First-principles data

We ran PBEsol on Ga3AsSb2 (Imm2) (+0.8% biaxial strain in the (001) plane) and found that its longest distance from As to its first shell of neighbours is 2.523 Å and its strain normal to the (001) plane is -0.783 %.
We ran PBEsol on Ga6As3PSb2 (P1) and found that its longest distance from As to its first shell of neighbours is 2.485 Å.
We ran PBEsol on CuAlAs2P2 (C2) (-0.5% biaxial strain in the (001) plane) and found that its longest distance from As to its first shell of neighbours is 2.540 Å and its strain normal to the (001) plane is 0.238 %.
We ran PBEsol on FeAsS (P21/c) (-2.25% biaxial strain in the (001) plane) and found that its longest distance from As to its first shell of neighbours is 2.374 Å and its strain normal to the (001) plane is 0.917 %.